* ordered W1.5Mo0.5Cr (101) surface [P4/mmm, no. 123], thickness t = 11.6 Å: HSE (remark: doubtful: it includes the strain energy of another functional's geometry) surface energy 4.00 J/m²
* GaB4P4Sb [I-4]: B3LYP computed widest gap near the Fermi level 2.295 eV, computed gap between filled and empty levels 2.295 eV
* Hf3Zr3GaBi2 intermetallic [P-62m, no. 189]: GGA-PBEsol formation energy -0.45 eV per atom
* Tl5F3Br2 [C2/m, no. 12], Cl(F) center (4-fold site), substituted fraction x = 1/9: SevenNet-0 (machine-learned potential) substitution energy 1.36 eV
* ordered Cd0.625Zn0.375S0.125Se0.875 [R3m, no. 160], neutral Va(Se) center (site 2 of 7), 48 atoms per supercell: HSEsol computed widest gap near the Fermi level 1.560 eV, computed gap between filled and empty levels 1.560 eV
* SrPdSi3 (strontium palladium silicide) [I4mm, no. 107], (100) face, thickness t = 8.5 Å: HSEsol work function 3.95 eV
* Y2Au3Ga4Al [C222], Zr substituting for Y, 1 in 6: r2SCAN+SOC (remark: doubtful: it includes the strain energy of another functional's geometry) substitution energy 1.35 eV
* Ta3VMn2Os2 [I4mm]: RPA@r2SCAN energy of mixing from Ta2MnOs and V2MnOs in the P4/mmm structure 8.502 meV/atom
* ordered TaW0.5Mo0.5N2 [P3m1, no. 156]: optB86b-vdW density of states within about 0.4 eV of the Fermi level 0.301 states/eV per atom
* ordered SnSi2.5Ge0.5C3 [R3m, no. 160]: GGA-PBEsol (remark: doubtful: it relaxed to a cell whose proportions differ from the given one's by over 8%) density of states within about 0.4 eV of the Fermi level 0.105 states/eV per atom
* Zr4SnC2Se [P-6m2, no. 187]: GGA-PBEsol formation energy -1.11 eV per atom
* Li2In2SiS6 [Cc], neutral In vacancy (site 2 of 2), 44-atom cell, from the pure elements: GGA-PBEsol formation energy 4.04 eV